Compound	Case	Method	Remark	Reaction Gibbs energy ΔrG at 25 °C [kJ/mol]
transformation of HCl plus Cd(OH)(TeH)(H2O)2 into CdCl(OH)(H2O)2 plus TeH2 under aqueous conditions	1 mol dm⁻³ in pure water, undissociated forms, no explicit solvent	LC-ωPBE-D3(BJ)/SMD//B3LYP-D4	checked against only a few measurements	-13.1
the aqueous reaction CH3COOH + Si(OH)(NHSiH3)3 → Si(OH)(NHSiH3)2(OC(O)(CH3)) + SiH3(NH2)	undissociated molecules at 1 mol/L in pure water, no explicit solvent	ωB97M-V/C-PCM//B3LYP-D4	checked against only a few measurements	-19.3
transformation of HOCl plus SiH2(OH)(AsH2) into HCl plus SiH2(OH)(OAsH2) under aqueous conditions	1 mol dm⁻³ in pure water, undissociated forms, no explicit solvent	PBE0-D3(BJ)/SMD//B3LYP-D4	checked against only a few measurements	-283.2
aqueous reaction Si(NH2)3(OSi(OH)3) + H3PO4 → Si(OH)(NH2)3 + Si(OH)3(OP(O)(OH)2)	1 mol dm⁻³ in pure water, undissociated forms, no explicit solvent	ωB97M-V/C-PCM//B3LYP-D4	checked against only a few measurements	11.0